When HfNF (P2_1/m, No. 11) is calculated with DFT (r2SCAN), the volume is 12.4 A^3/atom.
When the RbF(100)/ZnTe(100) heterojunction is calculated with r²SCAN+rVV10 with HSE06 band edges, the valence-band offset (RbF minus ZnTe) is -5.07 eV and the conduction-band offset (RbF minus ZnTe) is 0.636 eV.
We ran G0W0 from r²SCAN on Cd9O2S7 (P-4m2) (start: r²SCAN) and found that its lowest direct QP gap from one-shot GW starting from r2SCAN is 1.67 eV and its r2SCAN-based G0W0 direct–fundamental gap difference is 0.00 eV.
When P42/mnm MgF2(110) on Cmce KO(110), fit 3 is calculated with r²SCAN+rVV10 with HSE06 band edges, the valence-band offset (MgF2 minus KO) is -5.03 eV and the conduction-band offset (MgF2 minus KO) is 0.361 eV.
When P-6m2 WC(10-10) on Pmc21 InGaN2(100) [wurtzite (11-20)] is calculated with r²SCAN+rVV10, the shortest nearest-neighbour distance across the interface is 1.51 angstrom and the interface dipole Δ is 1.11 eV.
We ran r²SCAN+rVV10 with HSE06 band edges on PrCd(110)/CaF2(110) (remark: this method failed a lab check: a barrier's change between two metals on one substrate; 4f levels left out) and found that its electron Schottky barrier is 1.91 eV and its hole Schottky barrier is 7.58 eV.
When ScTi14Re5OsB18 (Amm2) is calculated with DFT (r2SCAN), the decomposition energy (negative if stable) is 33 meV per atom, the cohesive energy (E_coh) is 6.74 eV atom⁻¹ and the electronic density of states at the Fermi level N(E_F) is 0.28 per eV per atom.
We ran r²SCAN+rVV10 with HSE06 band edges on LaPd3(111)/hexagonal BN(0001) (remark: this method failed a lab check: a barrier's change between two metals on one substrate) and found that its electron Schottky barrier is 1.61 eV and its hole Schottky barrier is 3.91 eV.